Calculated properties

the reaction Si3H8* → SiH3SiH2SiH2* + H* on Si-terminated CoSi2(111) precovered with 0.7 iPr-dad per nm² (1.49 nm² cell, iPr-dad: 1,4-diisopropyl-1,4-diazabutadiene) was studied in rev-vdW-DF2 (remark: this method missed its lab check on clean surfaces' barriers; the clean surface's cell may differ in width; the clean surface's value is doubtful), where its ETS(covered) − ETS(clean), both relative to the gas phase equals 0.04 eV.
Within ωB97X-D3(BJ), gaseous NiH(iPr-amd)⁻ (doublet, anion of: (N,N'-diisopropylacetamidinato)hydridonickel) is found to have a distance from the nickel centre to a ligand hydrogen atom of 1.608 Å, a shortest Ni–N bond length (central atom to ligand) of 2.108 Å, a max. central atom-ligand distance d(Ni-N) of 2.113 Å, a H-Ni-N bond angle (min.) of 147 deg, a largest angle subtended at Ni by H and N of 150 deg and an angle N-Ni-N of 63 deg.
A silicon–calcium defect pair (Si_Hf–Ca_Hf) in monoclinic hafnium oxide [P21/c] (charge -2, atom: Si with 4 O at 1.62 to 1.72 Å, part of the defect) was studied in r²SCAN ΔSCF (remark: such values missed their lab check; the frozen core may make Si's shifts 10 to 20% too large), where its Si 2p core-level binding energy shift relative to substitutional Si on the Hf site in charge state 0 equals -0.69 eV, its initial-state contribution to the Si 2p core-level shift relative to substitutional Si on the Hf site in charge state 0 equals -0.74 eV and its final-state relaxation contribution to the Si 2p BE shift (reference: Si on the Hf sublattice at charge 0) equals 0.05 eV.
Within DD-PBE0 on HSE06 geometries, a fluorine–fluorine defect pair (F_O–F_O) in theta-alumina (charge +1, spin 1/2, on the O site with 3 Al at a mean 1.83 Å and the O site with 3 Al at a mean 1.79 Å, about C1 symmetry, nucleus: Al with 2 O at 1.76 to 1.77 Å and 2 F at 1.85 to 1.90 Å, with the most spin) (remark: this charge is never the stable one; the isotropic part lacks core polarization) is found to have an isotropic ²⁷Al HFCC of 764 MHz and a ²⁷Al dipolar hyperfine coupling b (A∥ = a_iso + 2b) of 30.7 MHz.
a regular Si-Si bond with added OH near the interface of SiO2 on Si0.75Ge0.25(001) strained to Si (1.6 Å into the Si0.75Ge0.25 from interface 1) was studied in DFT (r2SCAN) (remark: one site in one model; a lower structure may be missing; not checked against measurements), where its free-radical OH binding energy (positive for binding), total charge +1 unchanged equals 4.79 eV, its binding energy (positive if bound) relative to a free OH radical, Fermi level at the VBM of Si0.75Ge0.25 equals 3.47 eV, its binding energy relative to an isolated OH radical (positive if bound), EF at the middle of the Si0.75Ge0.25 gap equals 3.18 eV and its energy released on binding a free OH radical, EF at the CBM of Si0.75Ge0.25 equals 2.90 eV.
An iron–boron defect pair (Fe_Ga–B_Ga) in gallium nitride (GaN) (0 charge state, S = 5/2, symmetry close to C1) was studied in PBEsol on HSE06 geometries, where its total boron spin population equals 0.01 electrons, its total iron spin population equals 3.83 electrons, its total gallium spin population equals 0.16 electrons and its total nitrogen spin population equals 0.99 electrons.
The reaction Si-H + HBr → Si-Br + H2 of one molecule with one Si-H bond in amorphous SiC:H with a hydrogen content of 42 at.% (simulation cell Si40C44H60) (typical Si–H bond of 1.48 Å, attacked Si: 1 H, 1 C, 2 Si, leaving H: 1 Si) was studied in rev-vdW-DF2 on r²SCAN+rVV10 geometries (remark: not checked against measurements; the glass is a bond-switching model; other bonds change too; the molecule is no longer intact at the start; includes a lasting rearrangement of the glass), where its pre-reactive complex energy relative to the separated reactants (free molecule and empty glass) equals -0.15 eV.
Within PBEsol ΔSCF on r²SCAN geometries, chromium substituting for gallium in β-gallium oxide (charge +3, on the Ga site with 4 O at 1.84 to 1.87 Å, atom: Ga with 6 O at 1.88 to 2.37 Å, 3.6 Å from the defect) (remark: such values missed their lab check, which had only other elements) is found to have a Ga 2p core-level shift relative to the same site in the perfect crystal of 1.05 eV and a ΔEB(Ga 2p) relative to the perfect-crystal Ga site average of 0.99 eV.